According to r2SCAN meta-GGA, interstitial Mg diffusion in zinc blende ZnS (F-43m) (q=+2) has a three-dimensional migration energy of 0.91 eV.
At the r2SCAN meta-GGA level, the CoNiSi4(10-11) surface (R-3m) (outermost layer Si, subsurface Ni and, on the other side, outermost layer Si, subsurface Co) shows a mean E_surf of 2.08 J m-2 and an average of the principal surface stresses (mean of both faces, tension positive) of 2.5 N/m.